First-principles data

Q: What does r2SCAN meta-GGA give for TaNb2Mo8 (C2/m, no. 12)?
A: The average bond length from Mo to its 8 closest atoms is 2.755 angstrom.